r2SCAN meta-GGA predicts that AuGaTe₂ [P-3m1] (fixed AuAlTe₂ cell) has a mean NN distance of 2.901 Å and an average of the 6 shortest interatomic distances from the Ga site of 2.923 Å.

DFT (PBE) gives ordered W₀.₅Mo₀.₅O₃ [Cmm2] (uniaxial [100] strain of +2%, laterally clamped) a mean NN distance of 1.786 Å, a minimum distance from O to its nearest neighbors of 1.742 Å and a maximum first-shell bond length around oxygen of 1.807 Å.

DFT (PBE) gives TiPt [Pm-3m] (on the lattice of HfPt) a mean NN distance of 2.888 Å and an average of the 8 shortest interatomic distances from the Ti site of 2.888 Å.

r2SCAN+D3(BJ) predicts that ordered InTe₀.₅Se₀.₅ [Cm] (strained +2.25% in shear between [001] and [010]) has a mean NN distance of 2.698 Å, a minimum distance from In to its nearest neighbors of 2.651 Å and a maximum first-shell bond length around indium of 2.840 Å.